{"formula": "IrPd2NiSi2", "sg": "P3m1, #156", "case": "(11-20)-oriented surface, 5.9 Å film", "xc": "DFT (PBE)", "remark": "doubtful: it includes the strain energy of another functional's geometry", "surface energy [J/m^2]": 1.63}
{"formula": "cubic Ag2O", "case": "(111)-oriented surface, 8.1 Å film", "xc": "SevenNet-0 (machine-learned potential)", "surface energy [J/m^2]": 0.47}
{"formula": "Sc2AlN3", "sg": "P-3m1", "case": "(10-10) surface, 5.3 Å film", "xc": "DFT (PBEsol)", "surface energy [J/m^2]": 2.74}
{"formula": "Na6SbBi", "sg": "P-6m2", "case": "(11-20) surface, 10.9 Å film", "xc": "DFT (PBE)", "surface energy [J/m^2]": 0.32}
{"formula": "FeCoNi", "sg": "Imm2, #44", "case": "(100)-oriented surface, 5.0 Å film", "xc": "PET-OMat-S (machine-learned potential)", "surface energy [J/m^2]": 2.38}
{"formula": "TiSiC2", "sg": "R3m, #160", "case": "(11-20)-oriented surface, 9.5 Å film", "xc": "DFT (PBEsol)", "surface energy [J/m^2]": 2.08}
{"formula": "D022 TaAl3", "sg": "I4/mmm", "case": "(100) surface, 3.8 Å film", "xc": "DFT-LDA", "remark": "doubtful: it includes the strain energy of another functional's geometry", "surface energy [J/m^2]": 2.26}
{"formula": "ordered Cd0.5Mg0.5Te", "sg": "P3m1, #156", "case": "(11-20)-oriented surface, 6.9 Å film", "xc": "r2SCAN meta-GGA", "surface energy [J/m^2]": 0.32}
{"formula": "4H-Ag", "sg": "P6_3/mmc, #194", "case": "(0001)-oriented surface, 16.4 Å film", "xc": "DFT-LDA", "remark": "doubtful: it includes the strain energy of another functional's geometry", "surface energy [J/m^2]": 1.16, "expt.": "Ag (Fm-3m): mean surface energy = 1.14 J/m² (crystal-vapor)"}
{"formula": "1T-NiTe2", "sg": "P-3m1", "case": "(10-10) surface, 13.3 Å film", "xc": "SevenNet-l3i5 (machine-learned potential)", "surface energy [J/m^2]": 0.34}
{"formula": "NbMo2", "sg": "Fmmm, #69", "case": "(010)-oriented surface, 4.5 Å film", "xc": "SevenNet-0 (machine-learned potential)", "surface energy [J/m^2]": 2.33}
{"formula": "PrCuAl3", "sg": "I4mm", "case": "(100) surface, 4.2 Å film", "xc": "DFT (PBEsol)", "surface energy [J/m^2]": 1.44}